At the rev-vdW-DF2 level, rhombohedral-stacked bilayer BN (Ab Bc from bottom to top) (under a vertical pressure of 4 GPa, sites lettered from the bottom, anions in capitals) (remark: not checked against measurements) shows a calculated band gap of 4.36 eV.
At the B2GP-PLYP-D3(BJ)//ωB97X-D3(BJ) level, Cl⁻ production by DEA to gas-phase Nb(SiH₃)Cl₄ with Nb(SiH₃)Cl₃ as the neutral fragment (remark: not checked against measurements) shows a thermochemical threshold energy at 0 K of -0.07 eV.
According to HSE06 on r2SCAN geometries, an O atom (bonded to 1 In, 1 Ga and 2 Zn; 3.79 Å from the defect) at an O vacancy (charge +2; the missing O was bonded to 2 In and 2 Zn; nearest metals Zn at 2.0 Å, In at 2.4 Å, In at 2.4 Å, Zn at 3.0 Å and Ga at 3.4 Å) in amorphous In-Ga-Zn-O (In:Ga:Zn = 1:1:2) (remark: such values missed their lab check; a learned potential made the glass; includes a lasting rearrangement of the glass; the sign means little, as η is near 1) has a quadrupole coupling C_Q of ¹⁷O of 3.79 MHz.
According to r2SCAN+rVV10, RuO4 adsorbed on a full inhibitor layer of bis(dimethylamino)dimethylsilane (bound by SiMe2(NMe2)2 → SiC6H17N2* + ½ H2; 1.9 per nm²) on bare Ru(0001) (1.57 nm² cell) (remark: the adsorbed precursor is ionized, so this holds only at about one per cell) has a shortest distance from the molecule's O to an inhibitor's H of 2.16 Å, a height of the precursor's Ru above the undisturbed layer's top heavy atom of 0.1 Å and a net Bader charge of the adsorbed molecule of -0.82 e.
At the scalar-relativistic LDA level, the Fe + Kr system (two neutral atoms in free space) (lowest electronic state found, relative to the separate atoms) (remark: not checked against measurements) shows an interaction energy (2 Å apart) of 1.168 eV, an interaction energy (2.2 Å apart) of 0.345 eV, an interaction energy (2.4 Å apart) of 0.036 eV, an interaction energy (2.6 Å apart) of -0.073 eV, an interaction energy (2.8 Å apart) of -0.105 eV and an interaction energy (3 Å apart) of -0.107 eV.
According to ωB97M-V/SMD//B3LYP-D4 with no outer waters, aqueous [Ru(NO3)2(H2O)4]⁺ (octahedral, doublet, ligand bound by 2 O; ligand, in any protonation state: nitrate) has a HOMO energy of -10.319 eV, a LUMO energy (may be a diffuse state) of -1.771 eV, a continuum solvation energy of -417.8 kJ/mol and a dipole moment (about the center of mass) of 21.08 D.
According to HSE06, a freestanding 2H-phase WSe₂ monolayer with one W atom replaced by Ta under 2% in-plane biaxial tension (remark: a lower bound, as the guest's own compounds aren't counted; not checked against measurements) has a formation energy when neutral (W-rich, with Ta from bcc Ta) of -0.87 eV and a formation energy when neutral (Se-rich, with Ta from bcc Ta) of -2.77 eV.
At the ωB97M-V//ωB97X-D3(BJ) level, the gas-phase dissociation MoMe(CO)3⁻ → Mo(CO)3⁻ + CH3 (remark: not checked against measurements; unsure, as CCSD(T) disagrees) shows a dissociation energy at 0 K of 3.33 eV.